r²SCAN+rVV10 predicts that a free-standing (111) slab of polar orthorhombic (Pca21) HfO2 with 5 cation layers (biaxially strained by -3%, positive and negative faces capped with OH⁻ and H⁺ respectively, 1 of each per 42 Å² cell, polar axis [001]) (remark: not checked against measurements) has a mean cation–anion bond length in cation layer 1 (numbered from the positively polarized face) of 2.114 Å, a mean cation–anion bond length in cation layer 2 (numbered from the positively polarized face) of 2.109 Å, a mean cation–anion bond length in cation layer 3 (numbered from the positively polarized face) of 2.108 Å, a mean cation–anion bond length in cation layer 4 (numbered from the positively polarized face) of 2.107 Å and a mean cation–anion bond length in cation layer 5 (numbered from the positively polarized face) of 2.088 Å.